Computed values

BN [F-43m], Mg on B's site next to a vacancy of B, charge -1, spin 1/2, about C1 symmetry, nucleus: B with 4 N at 1.53 to 1.58 Å, 1.53 Å from the atom with the most spin by r2SCAN on HSE06 geometries (remark: the ground state is unsure) → ¹¹B nuclear quadrupole coupling eQV_zz/h -0.45 MHz, integrated spin magnetization in the atom's Voronoi volume -0.004 electrons